Boltzmann transport at a constant relaxation time (r2SCAN's bands fitted to HSE06's, with spin-orbit coupling) run on SrMo₅O₈ in No. 14, temperature: 900, bands: hse06 finished: undoped Seebeck coefficient at 900 K = -222 μV/K
r²SCAN run on BaAu₂O₂ in No. 141 finished: volume = 19 Å³/atom
GGA-PBEsol run on Sc3SiO in Pm-3m finished: bulk modulus = 122 GPa
r2SCAN, with independent particles run on YZnGe in No. 194 finished: extinction coefficient k of the film at 365 nm = 2.45, Re(ñ) of the film at 365 nm = 2.77
r2SCAN0 run on Rb₂HfO₃ in No. 62 finished: computed Eg^dir = 5.41 eV, crystallographic density Dx = 4.81 g/cm^3, formation energy with respect to competing phases = 92 meV atom⁻¹
HSE06 with independent particles, at long wavelengths run on CuAlGe₂As₄ in No. 82, wavelength: 193 finished: static refractive index (HSE06, independent-particle approximation) = 3.43, long-wavelength birefringence in the independent-particle approximation with HSE06 bands = 0.028
Boltzmann equation in r2SCAN, with Zn's mass set to 200.6 run on ZnHf₂Zr₃Ta₂O₁₆ in No. 1, temperature: 300, mass of: Zn, mass: 200.6 finished: coherence fraction κC/(κP + κC) at room temperature from r2SCAN BTE calculations with one element's mass modified = 23.97 %, relative weight of four-phonon processes in the scattering of heat-conducting phonons at room temperature after changing the mass of one atomic species (r2SCAN Boltzmann transport) = 7.0 %, mean free path Λ50 at which the normalized cumulative κ_lat reaches 0.5 (r²SCAN BTE, one element's mass modified, T = 300 K) = 10.1 nm, κph,a (300 K, r2SCAN BTE, modified mass for one atomic species) = 2.34 W m-1 K-1, r2SCAN lattice thermal conductivity κ_lat in the b direction at room temperature from the Boltzmann transport equation with one element's mass altered = 2.95 W m-1 K-1, κL along c at room temperature (r2SCAN BTE, mass of one atomic species changed) = 3.20 W m-1 K-1
r2SCAN+rVV10 run on K₂MgSiTe₄ in No. 121 finished: shear modulus = 13 GPa, elastic modulus = 33 GPa
r²SCAN run on Ru₂B in No. 194 finished: total magnetic moment per atom = 0.0 Bohr magnetons per atom
r2SCANh run on NaMg₅CdInO₈ in No. 71 finished: E_form = -2.4 eV/atom
r²SCAN run on B8 BeS finished: TDDFT absorption depth at 30.4 nm = 295.1 nm, TDDFT absorption depth at 58.4 nm = 13.0 nm, TDDFT reflectance at 30.4 nm = 0.50 %, TDDFT reflectance at 58.4 nm = 26.3 %, absorption length ratio L_abs(30.4 nm)/L_abs(58.4 nm) = 22.7
HSE run on LaB3O6 in Pca21 finished: computed energy gap = 7.3 eV
isotropic Eliashberg theory in r2SCAN run on Ti₃Nb₂CN₄ in No. 166 finished: Tc (isotropic Migdal–Eliashberg) = 19.3 K
r2SCAN0 run on Ca₂Zr₃O₈ in No. 12 finished: total (electronic + ionic) dielectric constant = 15
r2SCAN, for one domain at 0 K run on CaMgMn2O4 in Pc finished: magnitude of the longitudinal piezoelectric coefficient d33 along c = 31.9 pC/N
r2SCAN, from the Fermi surface run on ReRuB₄ in No. 187 finished: average Drude plasma frequency = 4.14 eV
r²SCAN run on Ti₃B₂C₂ in No. 166 finished: resistivity ρ at 300 K = 9 μΩ·cm
r²SCAN run on HfTi₄B₄C₃ in No. 164 finished: shear modulus = 223 GPa, elastic modulus = 517 GPa
anisotropic Eliashberg theory in r2SCAN run on Zr₅O₂N in No. 15 finished: Tc within anisotropic Migdal-Eliashberg theory at the r2SCAN level = 1.4 K
r2SCAN+rVV10 run on CsGdS₂ in No. 194 finished: total magnetic moment per atom = 0.0 Bohr magnetons per atom
r²SCAN run on CsK₄Ba in No. 164 finished: E_form = 0.0 eV/atom
HSE06+D3 run on Mg₂Al₂C₂S in No. 166 finished: total magnetic moment per atom = 0.0 Bohr magnetons per atom
Boltzmann equation in PET-MAD, on a structure that the potential relaxed and DFT didn't run on AlN in No. 216, temperature: 300, grain: 20 finished: mean phonon thermal conductivity κph at room temperature from the Peierls-Boltzmann equation with a learned interatomic potential = 291.24 W m-1 K-1, BTE-calculated κ_latt in the direction of easiest heat flow at room temperature (ML interatomic potential) = 291.24 W m-1 K-1, smallest principal value of the MLIP-based BTE lattice thermal conductivity tensor at room temperature = 291.24 W m-1 K-1, ratio of largest to smallest principal lattice thermal conductivity at room temperature from the phonon Boltzmann equation with a machine-learnt potential = 1.00, Tr(κL)/3 of the isotope-pure crystal at room temperature from the phonon Boltzmann equation with an ML interatomic potential = 291.55 W m-1 K-1, average phonon broadening relative to mode frequency at room temperature from the BTE with a machine-learning force field = 0.18 % [lab value: AlN (P63mc): thermal conductivity 180 W/(m K) (ceramic, sintered)]
r2SCAN, of the electrons alone, at long wavelengths run on CsRbHfWO₃(BO₃)₂ in No. 33 finished: linear birefringence = 0.005, refractive index = 1.969
r2SCAN+rVV10 run on Rb₃Ag₂GaS₄ in No. 14 finished: κL along a at room temperature (BTE, r2SCAN) = 0.45 W m-1 K-1, lattice contribution to the thermal conductivity along b at room temperature (Boltzmann transport, r2SCAN meta-GGA) = 0.40 W m-1 K-1, κL along c at room temperature (r2SCAN-BTE) = 0.47 W m-1 K-1, cutoff MFP giving half of the total lattice thermal conductivity at room temperature by the BTE with the r2SCAN meta-GGA = 14.7 nm, isotope-pure κph at room temperature, averaged over directions (BTE, r2SCAN) = 0.45 W m-1 K-1, four-phonon scattering rate of heat-carrying phonons normalized to their total rate at room temperature (Boltzmann equation, r2SCAN functional) = 15.3 %
phonons at Γ and the response to a field (r2SCAN+rVV10) run on MgSb₂ in No. 98, temperature: 600, bands: hse06, carriers: electrons, doping: 19 finished: DC dielectric constant specified in the AMSET settings = 17.7, effective polar phonon energy = 18 meV
r2SCAN+rVV10 run on InAs in No. 58 finished: total magnetic moment per atom = 0.0 Bohr magnetons per atom
r²SCAN run on CaBe2N2 in I4/mcm finished: total magnetic moment per atom = 0.0 Bohr magnetons per atom
r²SCAN run on LuYO₃ in No. 185 finished: bulk modulus = 148 GPa
r²SCAN run on CaCu₂Si₂ in No. 139, (102) surface finished: surface energy per unit area = 1.3 J m-2
r2SCAN with the coupling to phonons run on Tc3N in P-6m2, spin-orbit: if heavy finished: Sommerfeld coefficient γ (r2SCAN, SOC-corrected where applicable) = 7.02 mJ/(mol K²)
r2SCAN+D4 run on MoO(SO₄) in No. 85 finished: crystallographic density Dx = 4.39 g/cm^3, formation energy with respect to competing phases = 41 meV atom⁻¹